At the r2SCAN+rVV10 level, orthorhombic Ca3Ni2Sn7 (#65) shows an intermediate principal plasma energy normalized to the largest of 0.96, a flat-surface absorptance averaged over the solar spectrum of 38 %, a visible light transmission (VLT) at 10 nm film thickness of 27 %, a Q_LSP (−ε′/ε″) at 1064 nm of 0.47, a power reflection coefficient at 1064 nm of 69 % and a reflectance difference between polarizations at 1064 nm of 3 points.

At the r2SCAN+rVV10 level, Er6Ga2Al (Immm) shows an intermediate principal plasma energy normalized to the largest of 0.83, a flat-surface absorptance averaged over the solar spectrum of 44 %, a visible light transmission (VLT) at 10 nm film thickness of 29 %, a Q_LSP (−ε′/ε″) at 633 nm of 0.21, a power reflection coefficient at 633 nm of 55 % and a reflectance difference between polarizations at 633 nm of 10 points.

At the r2SCAN level, tetragonal Zr4AlGe (#97) shows an intermediate principal plasma energy normalized to the largest of 0.92, a flat-surface absorptance averaged over the solar spectrum of 45 %, a visible light transmission (VLT) at 10 nm film thickness of 26 %, a Q_LSP (−ε′/ε″) at 633 nm of 0.00, a power reflection coefficient at 633 nm of 51 % and a reflectance difference between polarizations at 633 nm of 4 points.

At the r2SCAN+rVV10 level, tetragonal LaAu3In4 (#123) shows an intermediate principal plasma energy normalized to the largest of 1, a flat-surface absorptance averaged over the solar spectrum of 34 % and a Q_LSP (−ε′/ε″) at 300 nm of 0.78.

According to r2SCAN, low-temperature Mn4Al11 has an intermediate principal plasma energy normalized to the largest of 0.85, a flat-surface absorptance averaged over the solar spectrum of 47 %, a visible light transmission (VLT) at 10 nm film thickness of 19 %, a Q_LSP (−ε′/ε″) at 633 nm of 0.00, a power reflection coefficient at 633 nm of 53 % and a reflectance difference between polarizations at 633 nm of 3 points.

According to r2SCAN, orthorhombic Ho4C2As (#63) (remark: only rough, in a semimetal) has an intermediate principal plasma energy normalized to the largest of 0.91.

According to r2SCAN, Bi4AsTe7 (P-3m1) has an intermediate principal plasma energy normalized to the largest of 1, a flat-surface absorptance averaged over the solar spectrum of 29 %, a visible light transmission (VLT) at 10 nm film thickness of 8 %, a Q_LSP (−ε′/ε″) at 633 nm of 0.44, a power reflection coefficient at 633 nm of 76 % and a reflectance difference between polarizations at 633 nm of 0 points.

According to r2SCAN, orthorhombic Ta3S2 (#39) (remark: only rough, in a semimetal) has an intermediate principal plasma energy normalized to the largest of 0.89.

At the r2SCAN level, tetragonal Sc5Ga2Bi (#140) shows an intermediate principal plasma energy normalized to the largest of 1, a flat-surface absorptance averaged over the solar spectrum of 51 %, a visible light transmission (VLT) at 10 nm film thickness of 37 %, a Q_LSP (−ε′/ε″) at 633 nm of 0.06, a power reflection coefficient at 633 nm of 49 % and a reflectance difference between polarizations at 633 nm of 0 points.

At the r2SCAN level, orthorhombic Mg2Pd2Ga (#71) shows an intermediate principal plasma energy normalized to the largest of 0.72, a flat-surface absorptance averaged over the solar spectrum of 32 %, a visible light transmission (VLT) at 10 nm film thickness of 51 %, a Q_LSP (−ε′/ε″) at 633 nm of 1.16, a power reflection coefficient at 633 nm of 60 % and a reflectance difference between polarizations at 633 nm of 58 points.

At the r2SCAN level, orthorhombic Hf4BN2 (#63) shows an intermediate principal plasma energy normalized to the largest of 0.90, a flat-surface absorptance averaged over the solar spectrum of 47 %, a visible light transmission (VLT) at 10 nm film thickness of 33 %, a Q_LSP (−ε′/ε″) at 633 nm of 0.055, a power reflection coefficient at 633 nm of 52 % and a reflectance difference between polarizations at 633 nm of 13 points.

According to r2SCAN, hexagonal Zr5Ge3 (#193) has an intermediate principal plasma energy normalized to the largest of 0.68, a flat-surface absorptance averaged over the solar spectrum of 48 %, a visible light transmission (VLT) at 10 nm film thickness of 24 %, a Q_LSP (−ε′/ε″) at 250 nm of 0.00, a power reflection coefficient at 250 nm of 40 % and a reflectance difference between polarizations at 250 nm of 4 points.

At the r2SCAN level, Ca7Sb3O2 (I4/mmm) shows an intermediate principal plasma energy normalized to the largest of 1, a flat-surface absorptance averaged over the solar spectrum of 73 %, a Q_LSP (−ε′/ε″) at 1550 nm of 0.06, a power reflection coefficient at 1550 nm of 51 % and a reflectance difference between polarizations at 1550 nm of 7 points.

At the r2SCAN+rVV10 level, rhombohedral Ti4CN3 (#166) shows an intermediate principal plasma energy normalized to the largest of 1, a flat-surface absorptance averaged over the solar spectrum of 36 %, a visible light transmission (VLT) at 10 nm film thickness of 61 %, a Q_LSP (−ε′/ε″) at 633 nm of 0.70, a power reflection coefficient at 633 nm of 48 % and a reflectance difference between polarizations at 633 nm of 4 points.

At the r2SCAN+rVV10 level, hexagonal Ni2MnTe3 (#194) shows an intermediate principal plasma energy normalized to the largest of 0.94, a flat-surface absorptance averaged over the solar spectrum of 47 %, a visible light transmission (VLT) at 10 nm film thickness of 31 %, a Q_LSP (−ε′/ε″) at 633 nm of 0.03, a power reflection coefficient at 633 nm of 53 % and a reflectance difference between polarizations at 633 nm of 1 points.

According to r2SCAN, tetragonal Ta2Ru (#139) has an intermediate principal plasma energy normalized to the largest of 1, a flat-surface absorptance averaged over the solar spectrum of 40 %, a visible light transmission (VLT) at 10 nm film thickness of 17 %, a Q_LSP (−ε′/ε″) at 633 nm of 0.00, a power reflection coefficient at 633 nm of 49 % and a reflectance difference between polarizations at 633 nm of 8 points.

According to r2SCAN+rVV10, orthorhombic Sc4GeS2 (#63) has an intermediate principal plasma energy normalized to the largest of 0.91, a flat-surface absorptance averaged over the solar spectrum of 52 %, a visible light transmission (VLT) at 10 nm film thickness of 37 %, a Q_LSP (−ε′/ε″) at 633 nm of 0.00, a power reflection coefficient at 633 nm of 39 % and a reflectance difference between polarizations at 633 nm of 7 points.

According to r2SCAN+rVV10, monoclinic Ag2ZnSnTe3Se (#8) (remark: only rough, in a semimetal) has an intermediate principal plasma energy normalized to the largest of 0.60.

According to r2SCAN, orthorhombic La2Cu2Sn (#65) has an intermediate principal plasma energy normalized to the largest of 0.66, a flat-surface absorptance averaged over the solar spectrum of 43 %, a visible light transmission (VLT) at 10 nm film thickness of 28 %, a Q_LSP (−ε′/ε″) at 800 nm of 0.17, a power reflection coefficient at 800 nm of 54 % and a reflectance difference between polarizations at 800 nm of 4 points.

At the r2SCAN level, MnNiSi (Pnma) shows an intermediate principal plasma energy normalized to the largest of 0.92, a flat-surface absorptance averaged over the solar spectrum of 45 %, a visible light transmission (VLT) at 10 nm film thickness of 23 %, a Q_LSP (−ε′/ε″) at 633 nm of 0.00, a power reflection coefficient at 633 nm of 54 % and a reflectance difference between polarizations at 633 nm of 11 points.

According to r2SCAN, cubic Ta3CoAl2C (#227) has an intermediate principal plasma energy normalized to the largest of 1, a flat-surface absorptance averaged over the solar spectrum of 45 %, a visible light transmission (VLT) at 200 nm film thickness of 0.00 %, a Q_LSP (−ε′/ε″) at 555 nm of 0.02, a power reflection coefficient at 555 nm of 54 % and a reflectance difference between polarizations at 555 nm of 0 points.

At the r2SCAN level, rhombohedral Ti8C3N4 (#166) shows an intermediate principal plasma energy normalized to the largest of 0.95, a flat-surface absorptance averaged over the solar spectrum of 46 %, a visible light transmission (VLT) at 10 nm film thickness of 33 %, a Q_LSP (−ε′/ε″) at 633 nm of 0.13, a power reflection coefficient at 633 nm of 53 % and a reflectance difference between polarizations at 633 nm of 0 points.

According to r2SCAN, monoclinic Sr2AgIn3 (#8) has an intermediate principal plasma energy normalized to the largest of 0.83, a flat-surface absorptance averaged over the solar spectrum of 42 %, a visible light transmission (VLT) at 10 nm film thickness of 23 %, a Q_LSP (−ε′/ε″) at 633 nm of 0.12, a power reflection coefficient at 633 nm of 59 % and a reflectance difference between polarizations at 633 nm of 5 points.

At the r2SCAN level, rhombohedral Sc2SbTe (#166) shows an intermediate principal plasma energy normalized to the largest of 1, a flat-surface absorptance averaged over the solar spectrum of 60 %, a visible light transmission (VLT) at 10 nm film thickness of 42 %, a Q_LSP (−ε′/ε″) at 633 nm of 0.00, a power reflection coefficient at 633 nm of 33 % and a reflectance difference between polarizations at 633 nm of 0 points.